RbLi2SbBr6 (space group R-3), (0001)-plane biaxial strain: +1.6%, cell clamped out of plane / DFT-HSE06 / average nearest-neighbor distance 2.830 Å / shortest Li nearest-neighbour distance 2.744 Å / d_max from Li to its first coordination shell 2.869 Å
Li2GaAlSe2S2 (space group C2), same cell size and shape as Li2InAlSe2S2 / DFT-HSE06 / average nearest-neighbor distance 2.387 Å / mean bond length between the Ga site and its 4 nearest neighbours 2.402 Å